{"formula": "MgTa2Se2S2", "sg": "Pnnm", "xc": "HSE", "remark": "doubtful: it includes the strain energy of another functional's geometry", "energy of mixing ΔE_mix (reference states: MgTa₂S₄ and MgTa₂Se₄, both in space group Pnnm) [meV atom⁻¹]": 6.061}